Calculated properties

Task: estimate the HSE12s result for the (110) surface of MoCr (Pm-3m) (6.3 Å film).
Answer: E_vac − E_F 4.74 eV

Q: What does DFT-r2SCAN give for the (110) surface of Ti2CrAg (P4/mmm) (4.3 Å film)?
A: The E_vac − E_F is 4.04 eV.

Q: What does DFT-PBEsol give for the (110) surface plane of RuWO₅ (No. 51) (4.0 Å film)?
A: The E_vac − E_F is 5.34 eV.

Task: estimate the DFT-PBEsol result for the (10-11) surface plane of Au₄In₂Sb (No. 166) (15.6 Å film).
Answer: E_vac − E_F 4.58 eV

Q: What does v2-sregTM give for the (10-11) surface plane of Sc₄Ir₂Rh (No. 166) (7.6 Å film)?
A: The E_vac − E_F is 3.10 eV.

Task: estimate the DFT-PBEsol result for the (001) surface plane of Ir₂In₅ (No. 15) (3.8 Å film).
Answer: E_vac − E_F 4.05 eV

Task: estimate the DFT-r2SCAN result for the (110) surface of La2PdGa (P4/mmm) (12.9 Å film).
Answer: E_vac − E_F 2.74 eV

Q: What does SCAN+rVV10 give for the (100) surface plane of TiV₂WN₂ (No. 44) (3.9 Å film)?
A: The E_vac − E_F is 3.53 eV.

Task: estimate the DFT-HSE06 result for the (001) surface of Ba2ScO4 (I4/mmm) (6.6 Å film).
Answer: E_vac − E_F 4.59 eV

Q: What does DFT-HSE06 give for a (100) film of Y5P4S (about 9 Å thick ({310} on the underlying cubic axes), with Sc for the outermost Y)?
A: The E_vac − E_F is 3.64 eV.

Task: estimate the DFT-HSE06 result for the (010) surface plane of Y₂Cu₂Ga (No. 15) (10.8 Å film).
Answer: E_vac − E_F 3.32 eV

Q: What does DFT-PBEsol give for the (110) surface plane of Ba₃MgAg₂ (No. 123) (11.4 Å film)?
A: The E_vac − E_F is 2.42 eV.

Q: What does BEEF-vdW give for the (010) surface of Rh5Cu (C2/m) (3.8 Å film)?
A: The E_vac − E_F is 5.25 eV.

Q: What does DFT (LDA) give for the (111) surface of Sc2Ir6B (Fm-3m) (4.6 Å film)?
A: The E_vac − E_F is 4.77 eV.

Q: What does DFT-r2SCAN give for the (10-10) surface plane of BaIrRh₂In₄ (No. 166) (5.2 Å film)?
A: The E_vac − E_F is 3.60 eV.

Q: What does r2SCAN+rVV10 give for the (001) surface plane of MgScNi (No. 63) (3.8 Å film)?
A: The E_vac − E_F is 3.59 eV.

Task: estimate the DFT-PBEsol result for the (10-10) surface of Ti2InN (P63/mmc) (10.6 Å film).
Answer: E_vac − E_F 3.64 eV

Q: What does r2SCAN+rVV10 give for a free-standing 2D crystal of RuTlOCl₄ (No. 12) (2 layers) (remark: doubtful)?
A: The E_vac − E_F is 6.87 eV.

Q: What does r2SCAN+SOC give for the (11-20) surface plane of Sc₂Pd₃Sn₂ (No. 160) (9.1 Å film)?
A: The E_vac − E_F is 3.98 eV.

Task: estimate the DFT-PBEsol result for the (001) surface of Ru2Si (C2/m) (21.7 Å film).
Answer: E_vac − E_F 4.75 eV

Q: What does HSE12s give for a thin (100)-oriented layer of CeCu₂Si₂ (about 8 Å thick, with La for the outermost Ce)?
A: The E_vac − E_F is 3.83 eV.

Q: What does rev-vdW-DF2 give for the (10-11) surface of Ir3Sn4 (R-3m) (7.1 Å film)?
A: The E_vac − E_F is 4.49 eV.

Q: What does DFT-r2SCAN give for a free-standing 2D crystal of Nb₂CSe₂?
A: The E_vac − E_F is 5.23 eV.

Q: What does DFT-PBEsol give for the (110) surface plane of Ru₂NiAl₂ (No. 107) (6.2 Å film)?
A: The E_vac − E_F is 4.90 eV.

Task: estimate the optB86b-vdW result for the (10-10) surface plane of Hf₂Se (No. 194) (11.8 Å film).
Answer: E_vac − E_F 4.12 eV

Task: estimate the DFT-r2SCAN result for the (100) surface plane of ScHfCu (No. 129) (6.3 Å film).
Answer: E_vac − E_F 3.35 eV

Q: What does DFT-r2SCAN give for a free-standing 2D crystal of NbCr₂Se₆?
A: The E_vac − E_F is 5.58 eV.

Task: estimate the DFT-HSE06 result for the (010) surface plane of NbRuP (No. 62) (5.6 Å film).
Answer: E_vac − E_F 4.42 eV

Task: estimate the DFT-PBEsol result for the (100) surface of PtAu (P4/nmm) (11.2 Å film).
Answer: E_vac − E_F 5.22 eV

Q: What does DFT-r2SCAN give for the (100) surface of marcasite-type NiSe2 (Pnnm) (9.7 Å film)?
A: The E_vac − E_F is 5.16 eV.

Q: What does r2SCAN+SOC give for the (100) surface plane of LaTaGe (No. 129) (10.1 Å film)?
A: The E_vac − E_F is 3.19 eV.

Q: What does DFT-PBEsol give for the (010) surface of IrSb2 (P21/c) (13.1 Å film)?
A: The E_vac − E_F is 4.71 eV.